formula  space group  system  functional  formation energy [eV per atom]  experiment
KZnCrO<sub>3</sub>  R3m, #160  -  r²SCAN  -1.96  -
rhombohedral Cr1 O6 Ru1 Sr2  R3̄  -  r²SCAN  -2.37  -
CaLa<sub>3</sub>Co<sub>3</sub>C<sub>3</sub>  Imm2, #44  -  r²SCAN  -0.10  -
CsGeF<sub>5</sub>  Fmm2, #42  -  PBE  -2.60  -
FeCoRuGe  F-43m, #216  -  r²SCAN  -0.20  -
NaCuMnS2  P3m1  -  r²SCAN  -0.96  -
CaHfF<sub>6</sub>  Fm-3m, #225  -  r²SCAN  -4.16  -
Li<sub>7</sub>SbO<sub>6</sub>  R3, #146  -  r²SCAN  -2.00  -
Cs2Ta4O11  P-3m1  -  r²SCAN  -2.92  -
Ca<sub>5</sub>Mn<sub>2</sub>O<sub>8</sub>  Immm, #71  -  r²SCAN+U  -2.85  -
MgCd<sub>2</sub>As<sub>2</sub>  P-3m1, #164  -  HSE06  -0.31  -
KSc2InSe4  C2/m  -  r²SCAN+rVV10  -1.63  -
LaSeCl  P-62m, #189  -  PBE  -2.21  -
SiTeS  R-3, #148  -  r²SCAN  -0.40  -
CoCl<sub>2</sub>·2H<sub>2</sub>O  Immm, #71  -  PBE  -0.89  CoCl2(H2O)2 (C2/m): formation enthalpy -220.6 kcal/mol (298.15 K)
NaCuZnTe<sub>2</sub>  P3m1, #156  -  PBE  -0.45  -
WIrAl2  P4/nmm  -  r²SCAN  -0.53  -
Nb<sub>2</sub>CBi<sub>2</sub>  R-3m, #166  -  r²SCAN+rVV10  -0.34  -
Ti2PtC  P63/mmc  -  r²SCAN  -0.91  -
hexagonal F6 K2 Th1  P6̄2m  -  PBE0  -3.77  -
Zr<sub>2</sub>ReRh  Pm-3m, #221  -  r²SCAN  -0.64  -
RbAgHgTe<sub>2</sub>  I-4m2, #119  -  HSEsol  -0.55  -
Nb<sub>2</sub>Se<sub>3</sub>S  P3m1, #156  -  r²SCAN+rVV10  -1.06  -
TiFeRuGe  F-43m  -  r²SCAN  -0.49  -
SnGe4Te5  Cm  -  r²SCAN+rVV10  -0.08  -
CrNbS<sub>2</sub>Cl<sub>4</sub>  Fdd2, #43  -  PBE  -1.02  -
NpRu<sub>2</sub>Al  Fm-3m, #225  -  r²SCAN  -0.53  -
TiFeSi  P-62m, #189  no spin  r²SCAN  -0.55  -
GdMnAu<sub>2</sub>  Fm-3m, #225  -  r²SCAN  -0.58  -
KMn4NCl6  P3  -  r²SCAN+U  -1.44  -
GeC3P  C2/m  -  r²SCAN+rVV10  0.21  -
Ir<sub>2</sub>O<sub>2</sub>(BO<sub>3</sub>)  C2/c, #15  -  PBEsol  -1.21  -